{"compound": "La6Ge2Te3S", "space_group": "C2/m", "method": "r2SCAN+rVV10", "remark": "metallic, and in good metals electrons carry most of the heat", "K/μ": 1.78, "longitudinal wave speed cL [km s⁻¹]": 4.23, "transverse sound velocity [km s⁻¹]": 2.40, "Debye sound velocity vD [km s⁻¹]": 2.67, "characteristic Debye temperature Θ [K]": 252, "minimum lattice contribution to the thermal conductivity [W m⁻¹ K⁻¹]": 0.50}
{"compound": "Al₈Fe₉Y₂", "space_group": "No. 166", "method": "r²SCAN", "remark": "metallic, and in good metals electrons carry most of the heat", "K/μ": 1.39, "longitudinal wave speed cL [km s⁻¹]": 6.65, "transverse sound velocity [km s⁻¹]": 4.03, "Debye sound velocity vD [km s⁻¹]": 4.45, "characteristic Debye temperature Θ [K]": 542, "minimum lattice contribution to the thermal conductivity [W m⁻¹ K⁻¹]": 1.4}
{"compound": "RhFeCa₂O₆", "space_group": "No. 2", "method": "r2SCAN+U", "K/μ": 2.68, "longitudinal wave speed cL [km s⁻¹]": 7.23, "transverse sound velocity [km s⁻¹]": 3.61, "Debye sound velocity vD [km s⁻¹]": 4.05, "characteristic Debye temperature Θ [K]": 537, "minimum lattice contribution to the thermal conductivity [W m⁻¹ K⁻¹]": 1.6}
{"compound": "Ir₅Ni₂Y₂", "space_group": "No. 166", "method": "r²SCAN", "remark": "metallic, and in good metals electrons carry most of the heat", "K/μ": 2.63, "longitudinal wave speed cL [km s⁻¹]": 4.85, "transverse sound velocity [km s⁻¹]": 2.44, "Debye sound velocity vD [km s⁻¹]": 2.73, "characteristic Debye temperature Θ [K]": 320, "minimum lattice contribution to the thermal conductivity [W m⁻¹ K⁻¹]": 0.84}
{"compound": "BiHgSrK", "space_group": "No. 216", "method": "r2SCAN+rVV10", "K/μ": 1.44, "longitudinal wave speed cL [km s⁻¹]": 2.80, "transverse sound velocity [km s⁻¹]": 1.68, "Debye sound velocity vD [km s⁻¹]": 1.86, "characteristic Debye temperature Θ [K]": 172, "minimum lattice contribution to the thermal conductivity [W m⁻¹ K⁻¹]": 0.33}
{"compound": "Pt₄PdV₅", "space_group": "No. 123", "method": "r²SCAN", "remark": "metallic, and in good metals electrons carry most of the heat", "K/μ": 1.70, "longitudinal wave speed cL [km s⁻¹]": 5.30, "transverse sound velocity [km s⁻¹]": 3.05, "Debye sound velocity vD [km s⁻¹]": 3.38, "characteristic Debye temperature Θ [K]": 416, "minimum lattice contribution to the thermal conductivity [W m⁻¹ K⁻¹]": 1.1}
{"compound": "Rh3CuGa4", "space_group": "I4/mmm", "method": "r²SCAN", "remark": "metallic, and in good metals electrons carry most of the heat", "K/μ": 2.79, "longitudinal wave speed cL [km s⁻¹]": 5.10, "transverse sound velocity [km s⁻¹]": 2.51, "Debye sound velocity vD [km s⁻¹]": 2.82, "characteristic Debye temperature Θ [K]": 352, "minimum lattice contribution to the thermal conductivity [W m⁻¹ K⁻¹]": 0.99}
{"compound": "Cs3HSe2O8", "space_group": "C2/m", "method": "r²SCAN", "K/μ": 2.14, "longitudinal wave speed cL [km s⁻¹]": 2.92, "transverse sound velocity [km s⁻¹]": 1.57, "Debye sound velocity vD [km s⁻¹]": 1.75, "characteristic Debye temperature Θ [K]": 193, "minimum lattice contribution to the thermal conductivity [W m⁻¹ K⁻¹]": 0.46}